DFT results

Crystal & Space group & System & Theory & Remark & Result \\
\hline
AlH(CH$_{3}$)Cl(a) → AlH(CH$_{3}$)(a) + Cl(a) on the Al-terminated (10-11) face of Ni$_{2}$Al$_{3}$ & - & - & harmonic transition-state theory on RPBE//rev-vdW-DF2 & an earlier saddle may be higher & log10(k$_{f}$/s⁻¹) at 200 °C 9.9; log10(k$_{f}$/s⁻¹) at 300 °C 10.4; log10(k$_{f}$/s⁻¹) at 400 °C 10.8; log10 of the reverse rate constant in s⁻¹ at 300 °C, per site at unit coverages 8.0; log10 of the reactive sticking probability at 300 °C 0.0 \\
monoclinic ZrO2 & P21/c & Nb on Zr's site next to Y on Zr's site, charge +1, spin 1/2, about C1 symmetry, nucleus: Zr with 7 O at 2.07 to 2.19 Å, 2.19 Å from the atom with the most spin & HSE06 & - & quadrupole interaction constant eQV_zz/h for zirconium-91 -26.8 MHz; quadrupole asymmetry parameter 0.49; site spin magnetisation (Voronoi-cell integration) -0.014 electrons; PAW-sphere s spin population of the atom -0.002 electrons; spin-up minus spin-down p occupation in the atom's PAW sphere -0.001 electrons; d contribution to the site's PAW-sphere spin magnetisation -0.011 electrons \\